Computed values

bare C54-TiSi2(001), surface Si atom (bonded to Si and 4 Ti, and to Ta of the adsorbate; 0.1 Å below the adsorbate-free surface's top heavy atom; one of 2 alike) beside intact adsorbed TaCl5, coverage 0.64 per nm² by RPBE ΔSCF on r2SCAN+rVV10 geometries (remark: its lab check passed, but had no case like this; the thin slab distorts; the surface is metastable, as it has a lower form; at best metastable, as a reacted form is lower) => binding energy E_b of the silicon 2p3/2 level with respect to the Fermi energy after calibration to one experimental line 99.09 eV, Si 2p3/2 core-level shift with respect to the substrate line 0.01 eV
gaseous SnMe3I, name: iodotrimethyltin by ωB97X-D3(BJ) => tin–carbon distance (centre to ligand) 2.123 Å, Sn–I distance 2.664 Å, θ(C–Sn–C) 113 °, C–Sn–I angle 106 °
CH3CO* fragmentation step giving CH3* + CO* on an Mo(111) slab by rev-vdW-DF2 (remark: not checked against measurements) => Δ_rE for separately adsorbed species -0.37 eV
NiPdTe (Pnma), crystal structure from r²SCAN, cell edges b, c, a in order of increasing length by r2SCAN + SOC => specific Sharvin conductance, (111) plane 0.484 ×10¹⁵ S/m²
La4RuCd (F-43m), r2SCAN structure by DFT (r2SCAN) => specific Sharvin conductance, (001) plane 0.198 ×10¹⁵ S/m², specific Sharvin conductance, (110) plane 0.197 ×10¹⁵ S/m², specific Sharvin conductance, (111) plane 0.197 ×10¹⁵ S/m²
lone Co ad-atom directly on MgO(100), with no layer in between, not reacted with the substrate by HSE06+D3(BJ)//r2SCAN+rVV10 (remark: the same calculation in r2SCAN+rVV10 missed its lab check) => atomic binding energy to the surface, referenced to the atom in vacuum (positive if bound) 1.25 eV
gas-phase oxidative addition Ru(chd)(CO)2 + SiH2Cl2 → Ru(SiH2Cl)(chd)Cl(CO)2, chd: 1,3-cyclohexadiene by ωB97X-D3(BJ) => Si–Cl distance in the product (broken bond) 2.86 Å, BO_Mayer(Si–Cl) of the broken bond in the product 0.11, interatomic distance R(Ru-Si) of the newly created bond in the product 2.34 Å, MBO(Ru–Si) for the new bond in the product 0.88, interatomic distance R(Ru-Cl) of the newly created bond in the product 2.43 Å, MBO(Ru–Cl) for the new bond in the product 0.79
elementary step cyclo[C(CH2CH3)(SiI3)CHCHCHCH]_ads → cyclo[C(CH2CH3)(SiI2)CHCHCHCH]_ads + I_ads at the Si-terminated CoSi2(111) surface by rev-vdW-DF2 (remark: this method missed its lab check) => forward activation barrier from the adsorbed reactant 0.39 eV, E_a,app (from the gas-phase reactant) -0.41 eV
amorphous Si3N4 with 4.3 NH2 and 4.3 NH per nm², etch step (*N)3Si(NH2) + HF(g) + HF(g) → (*N)2SiF(NH2) + *NH + HF(g) (HF breaking the Si-N back bond, with a second HF as the proton's relay), at a site where one Si atom starts bonded to N at 1.73, N at 1.73, N at 1.79, N at 1.79 Å, 1.16 nm² cell by r2SCAN+rVV10 (remark: one patch of a glass that a learned potential made; one site of one small amorphous model; the surface is metastable, as it has a lower form) => zero-point correction to the co-adsorption energy of both molecules before reaction 0.17 eV
unimolecular decomposition of SiHClI2(g) to SiClI2(g) and H(g) by B2GP-PLYP-D3(BJ)//ωB97X-D3(BJ) (remark: not checked against measurements) => ΔE_diss(0 K) 3.52 eV
the gas-phase dissociative ionization e⁻ + SnCl3Br → SnCl3⁺ + Br + 2 e⁻ by CCSD(T)//ωB97X-D3(BJ) (remark: not checked against measurements) => reaction threshold energy from thermochemistry at 0 K 11.70 eV
HfO2(-111) (monoclinic, hydroxylated, terminal OH 2.3/nm², bridging OH 2.3/nm²), band of the O-H stretch of hydrogen-bonded OH bonded to two Hf (3 modes per cell), slab model with a cell area of 1.3 nm² by DFT (PBEsol) (remark: not checked against measurements; rough, from few k-points) => in-plane infrared intensity I_x + I_y per cell 7500 km/mol
intermediate in the aqueous cleavage of the Al-O bond of AlF2(H2O)-OAl(OH)2(H2O) (a cluster model of Al2O3) by HF with H3O⁺, 3 further explicit waters, etchant at 1 mol/L, its parts already together, a path on which the metal first binds the new group; at this point: with the bond whole and a new group other than water on the metal by B3LYP-D4/C-PCM => Al–O distance to the leaving group 1.786 Å
clean Ru(0001), surface Ru atom (bonded to 9 Ru, and to Br of the adsorbate; level with the adsorbate-free surface's top heavy atom; one of 4 alike) beside intact adsorbed HfBr4, coverage 0.99 × 10¹⁴ cm⁻² by RPBE ΔSCF on r2SCAN+rVV10 geometries (remark: its lab check passed, but had no case like this) => binding energy E_b of the ruthenium 3d5/2 level with respect to the Fermi energy after calibration to one experimental line 279.62 eV, Ru 3d5/2 core-level shift with respect to the substrate line -0.37 eV
CHCC* dissociation to CCC* + H* on the CoAl(110) surface exposing both Al and Co by rev-vdW-DF2 (remark: this method missed its lab check; the program warned about an electronic state) => forward activation barrier from the adsorbed reactant 0.68 eV
[ZrCl3(OH)(H2O)2](aq) + H⁺(aq) + Cl⁻(aq) = [ZrCl4(H2O)2](aq) + H2O by r2SCAN-D4/SMD//B3LYP-D4 with no outer waters and a literature proton hydration energy (remark: not checked against measurements, and ωB97M-V/SMD's mean absolute error on binding constants is 8.1 log units) => log K_eq at 25 °C 3.6
the aqueous equilibrium [Au(NH3)2(H2O)2]³⁺ ⇌ [Au(NH3)2(OH)(H2O)]²⁺ + H⁺ by LC-ωPBE-D3(BJ)/SMD//B3LYP-D4 with no outer waters and a literature proton hydration energy (remark: the same calculation in ωB97M-V/SMD missed its lab check; the method's mean absolute error on like measurements is 4.1 log units) => pKa (25 °C) -9.8
NH-covered TiN(111) with one group on every site that the next nitrogen layer would occupy, RuO4 adsorbed, at a gas pressure of 10 Pa, in a 0.93 nm² simulation cell by transition-state theory on r2SCAN+rVV10 (remark: not checked against measurements; a structure isn't fully relaxed; includes a rearrangement of the surface) => log10 of the equilibrium fractional coverage of the molecular (non-dissociated) precursor state at 250 °C, ignoring its reactions 0.0
substitutional Cl on the Al site at the RuAl(110)/Ti(0001) coincidence interface, one solute atom per 1.26 nm², matched at 10:18 surface cells, rotated by 5.3°, Ti strained by -2.2% and -4.2% by DFT (r2SCAN) (remark: this method missed its lab check; an idealized interface, with no sites tried inside the Ti; the conductor would break within itself first) => change in ideal work of separation per segregant atom, Rice-Wang thermodynamic model, segregant on the Ti fracture surface (negative if embrittling) -3.68 eV, ΔW_sep per unit area, solute staying with the Ti slab on separation -0.47 J m-2
an O vacancy near the interface of amorphous Al2O3 on amorphous SiO2, 5.2 Å into the amorphous Al2O3 from interface 1, total charge +1, reaction: H in the O vacancy → the vacancy + H on a nearby anion by HISS + transition-state theory with a kT/h prefactor (remark: one path at one site in one model; not checked against measurements) => base-10 logarithm of the zero-point-corrected forward rate in s⁻¹ at 125 °C -31.6, base-10 logarithm of the zero-point-corrected forward rate in s⁻¹ at 400 °C -13.2
hydrogen interstitial close to the amorphous HfO2/amorphous InGa3Zn2O8 interface, site in a-InGa3Zn2O8 at 0.9 Å from interface no. 1, coordinated by 1 O in the +1 state and by 1 O in the -1 state by HISS (remark: one site in one model; one charge is only metastable; includes a wider rearrangement of the stack; the H stays a proton, with its electrons on the stack's own atoms; the same calculation in HSE06 missed its lab check) => thermodynamic charge-state transition energy (+1/0) measured from the valence band top of amorphous InGa3Zn2O8 5.94 eV
crystalline InGaZnO4 (R3m) at a substitutional H doping level of 3.1×10²¹/cm³ (O-site fraction 6.25%), crystal with Ga and Zn in separate layers, periodic array of neutral dopants, site beside 1 Ga and 3 Zn, at the undoped r2SCAN lattice, site symmetry 3m by DFT (r2SCAN) (remark: not checked against measurements) => average distance from H to its nearest neighbors 2.070 Å, minimum nearest-neighbour distance of H 1.889 Å, longest H nearest-neighbor bond length 2.612 Å, displacement of the H atom from its ideal lattice site 0.36 Å, average distance from the original host atom to its nearest neighbors before substitution 1.988 Å
melt-quenched amorphous InGaZnO4 (quench rate 3 K/ps), O atom (bonded to 2 In and 1 Ga at 1.88 to 2.35 Å), no defects, quench #3 by LAK on r2SCAN geometries (remark: such values missed their lab check; a learned potential made the glass; the sign means little, as η is near 1) => oxygen-17 quadrupolar coupling C_Q 4.20 MHz
cubic Y2O3 (Ia-3), Hf on Y's site, in its lowest form at each charge by hybrid DFT (HSE06) (remark: its two charges lie on unlike sites or axes; not checked against measurements) => (0/-1) acceptor level above the valence band 5.48 eV, pressure coefficient of the (0/-1) transition level relative to the valence band maximum 29 meV/GPa, pressure coefficient of the (0/-1) transition level relative to the conduction band, as depth below the CBM 0 meV/GPa